PBEsol+D4 predicts that a thin (101̄0)-oriented layer of magnesium telluride (MgTe) (roughly 7 angstroms thick) has an ionization potential of 5.7 eV.
LDA gives the (010) surface of GeSiO4 (P21/c) (8.7 Å film) an ionization potential of 8.7 eV.
GGA-PBEsol gives a (001) slab of stishovite (SiO₂) (P4₂/mnm) (t_film = 4.0 Å) (remark: doubtful: it includes the strain energy of another functional's geometry) a surface energy σ of 3.4 J m-2. Experiment gives SiO2 (amorphous) a mean surface energy of 0.26 J/m² (296 K, total surface energy, anhydrous, heat of solution).
r²SCAN gives monoclinic K₄Sn₅Si₇P₁₂ (Pm) (remark: doubtful: it includes the strain energy of another functional's geometry) a ΔH_mix relative to KSn₃P₃ (Pnma) and KSi₃P₃ (Pnma) of 16.84 meV atom⁻¹.